Simulation summary

RPBE on r2SCAN geometries run on cubic Si (Fd-3m), recoiling Si atom, single 11.9 eV recoil event, 4 Si nearest neighbours, 144-atom supercell at 0 K, initial velocity ~3° from [311] and 32° from the vector to one of those neighbours, aimed to miss the Si atom 2.0 Å ahead by 1.2 Å (remark: not checked against measurements) finished: maximum potential energy along the trajectory relative to the perfect crystal = 9.45 eV